Calculated properties

- clean Al(111) single-crystal surface, ordered monolayer of the sulfonic acid C18H38O3S (R-SO3H → RSO3* + ½ H2, R = octadecyl), coverage 4.15 molecules nm⁻², 2 per surface cell: rev-vdW-DF2 (remark: this kind of calculation missed its lab check) monolayer thickness (top atom of the uncoated surface to top atom of the molecules, excluding H) 20.0 Å